Computed values

[vdW-DF-cx] monoclinic TiTaAl6 (space group No. 12) (remark: doubtful: it includes the strain energy of another functional's geometry): energy of formation = -0.37 eV/atom
[DFT (LDA)] Mg3N2 (space group P63/mmc), -2.25% biaxial strain in the (0001) plane: calculated band gap = 1.63 eV; vs experiment: unstrained Mg3N2 (anti-bixbyite, Ia-3): band gap 2.8 eV
[DFT (LDA)] monoclinic HgPb2Sn3Te6 (space group No. 12) (remark: doubtful: it includes the strain energy of another functional's geometry): energy of formation = -0.23 eV/atom
[GW (G0W0@r2SCAN)] monoclinic Mg3Zn2O5 (space group No. 12): calculated band gap = 4.94 eV
[DFT-PBEsol] fluorite-type PtSn2 (space group No. 225): phonon-limited resistivity at 300 K = 11.9 μΩ cm
[DFT-r2SCAN] cubic Ba2AlNbO6 (space group No. 225), +2.4% uniaxial strain along [111]: lowest optical phonon at the zone centre (negative if imaginary) = 128.6 cm⁻¹, mean electronic relative permittivity = 4.529, long-wavelength refractive index (mean over directions) = 2.128, birefringence (extraordinary less ordinary index) = 0.011
[DFT-r2SCAN] tetragonal CsKRb2Mg4P4 (space group No. 107), +1% biaxial strain in the (100) plane (remark: without LO-TO splitting): top optical phonon = 337 cm-1
[DFT (LDA)] cubic Co3Ni (space group No. 221), at 4.5 GPa: density of states within about 0.2 eV of the Fermi level = 1.073 states/eV per atom, mean Fermi velocity = 2.879 10⁵ m/s, spin polarisation near the Fermi level = -65.19 %, largest spin moment on one atom = 1.575 μB